1. BiAlSr2O6 (space group I4/m): r²SCAN electron band mass 0.38 m₀
2. VMnInH6 (space group P312): r²SCAN (remark: doubtful: the cell isn't fully relaxed) wavenumber of the lowest-lying optical phonon at the Brillouin zone centre (negative if imaginary) 42.91 cm^-1